formula, system, theory, remark, result
aqueous oxidation of the Si-B bond of SiH2(OH)-BH3⁻ (a cluster model of boron-doped silicon) by HO2⁻, "3 additional explicit waters, etchant concentration 1 mol L⁻¹, via a stepwise oxidation mechanism, not the lowest route located", ωB97M-V/C-PCM//B3LYP-D4, this method missed its lab check; continuum solvation is poor at so high a charge, Gibbs energy barrier at 25 °C (largest rise from the reactants or any minimum reached first) 89.0 kJ/mol
the aqueous cleavage of the W-O bond of WO2(OH)-OWO2OH (a cluster model of WO3) by OH⁻, "4 further explicit waters, etchant at 1 mol/L, hydrolysis", LC-ωPBE-D3(BJ)/SMD//B3LYP-D4, "this method missed its lab check; the metal has fewer neighbors than in many solids, so may react far more easily than its film; the metal may hold too few waters; ωB97M-V's barriers on metals are below measured ones; forms with a further bridge, which can be much lower, were left out", "Gibbs energy barrier at 25 °C (largest rise from the reactants or any minimum reached first) 51.8 kJ/mol; log10 of the Eyring rate per bond in s⁻¹ (25 °C, 1 mol/L of etchant) 3.7"
the aqueous cleavage of the Si-Cl bond of Si(SiH3)3-Cl (a cluster model of silicon after a halogen's etch) by F⁻, "6 further explicit waters, etchant at 1 mol/L, associative path", PBE0-D3(BJ)/SMD//B3LYP-D4, "this method missed its lab check; rough, as its top isn't a saddle", "Gibbs energy barrier at 25 °C (largest rise from the reactants or any minimum reached first) 50.8 kJ/mol; log10 of the Eyring rate per bond in s⁻¹ (25 °C, 1 mol/L of etchant) 3.9"
HF-mediated hydrolysis of the Si–Br bond on halogen-etched silicon in aqueous media (cluster model: SiH(SiH3)2–Br), "3 additional explicit water molecules, 1 M etchant, direct pathway without an adduct, not the lowest path found", r2SCAN-D4/SMD//B3LYP-D4, this method missed its lab check, Gibbs energy barrier at 25 °C (largest rise from the reactants or any minimum reached first) 41.9 kJ/mol
aqueous Si-N acid hydrolysis of Si(NH2)3-N(SiH3)2 (SiN cluster model) with H3O⁺, "3 extra explicit H2O, [etchant] = 1 M, associative pathway", PBE0-D3(BJ)/SMD//B3LYP-D4, "this method missed its lab check; probably overstates the barrier, as another protonated group would leave first; ωB97M-V's Si-N barriers are far below those from measured etch rates", "Gibbs energy barrier at 25 °C (largest rise from the reactants or any minimum reached first) 73.6 kJ/mol; log10 of the Eyring rate per bond in s⁻¹ (25 °C, 1 mol/L of etchant) -0.1"
aqueous cleavage of the Si-Si bond of SiF-Si across the dimer of a nine-atom cage cut from Si(100) and capped with H (a cluster model of silicon) by HF, "3 extra explicit H2O, [etchant] = 1 M, associative pathway", LC-ωPBE-D3(BJ)/SMD//B3LYP-D4, this method missed its lab check, "Gibbs energy barrier at 25 °C (largest rise from the reactants or any minimum reached first) 87.7 kJ/mol; log10 of the Eyring rate per bond in s⁻¹ (25 °C, 1 mol/L of etchant) -2.6"
"the aqueous cleavage of the Zn-O bond of Zn(OH)(H2O)2-OZn(OH)(H2O)2 (a cluster model of an oxide of In, Ga, Zn or Sn, such as IGZO or ITO) by F⁻", "3 further explicit waters, etchant at 1 mol/L, a path on which the metal first binds the new group", ωB97M-V/C-PCM//B3LYP-D4, "this method missed its lab check; the metal has fewer neighbors than in many solids, so may react far more easily than its film; the metal may hold too few waters; ωB97M-V's barriers on metals are below measured ones; forms with a further bridge, which can be much lower, were left out", "Gibbs energy barrier at 25 °C (largest rise from the reactants or any minimum reached first) 36.3 kJ/mol; log10 of the Eyring rate per bond in s⁻¹ (25 °C, 1 mol/L of etchant) 6.4"
breaking of the Si-N bond by F⁻(aq) in silicon nitride modeled as the cluster Si(OH)3-NH2, "2 additional explicit water molecules, 1 M etchant, associative pathway, not the lowest path found", DLPNO-CCSD(T)/CBS//B3LYP-D4 plus ωB97M-V/SMD solvation, this method missed its lab check; ωB97M-V's Si-N barriers are far below those from measured etch rates, Gibbs energy barrier at 25 °C (largest rise from the reactants or any minimum reached first) 37.2 kJ/mol
aqueous cleavage of the Si-O bond of Si(OH)2F-OSi(OH)3 (a cluster model of SiO2) by water (helped by acetic acid), "3 extra explicit H2O, [etchant] = 1 M, associative pathway", ωB97M-V/C-PCM//B3LYP-D4, this method missed its lab check, "Gibbs energy barrier at 25 °C (largest rise from the reactants or any minimum reached first) 59.8 kJ/mol; log10 of the Eyring rate per bond in s⁻¹ (25 °C, 1 mol/L of etchant) 2.3"
"aqueous etch step in which H2O, aided by ethylenediamine (en), breaks the Si-O bond of the SiO2 model cluster Si(OH)2F-OSiH3", "3 additional explicit water molecules, 1 M etchant, associative pathway, not the lowest path found", r2SCAN-D4/SMD//B3LYP-D4, this method missed its lab check, Gibbs energy barrier at 25 °C (largest rise from the reactants or any minimum reached first) 47.6 kJ/mol
"Ge(OH)3-OSiH3 + HF2⁻ reaction (aqueous, Ge-O cleavage, SiGe oxide cluster model)", "3 additional explicit water molecules, 1 M etchant, associative pathway, not the lowest path found", LC-ωPBE-D3(BJ)/SMD//B3LYP-D4, this method missed its lab check; the vibrations don't confirm a saddle, Gibbs energy barrier at 25 °C (largest rise from the reactants or any minimum reached first) 44.3 kJ/mol
aqueous cleavage of the Si-O bond of Si(OH)3-OCH3 (a cluster model of deposited SiO2) by HF with H3O⁺, "extra explicit H2O: 3, etchant: 1 mol/L, preassociated, mechanism: associative", LC-ωPBE-D3(BJ)/SMD//B3LYP-D4, this method missed its lab check, "Gibbs energy barrier at 25 °C (largest rise from the reactants or any minimum reached first) 60.3 kJ/mol; log10 of the Eyring rate per bond in s⁻¹ (25 °C, 1 mol/L of preassociated etchant) 2.2"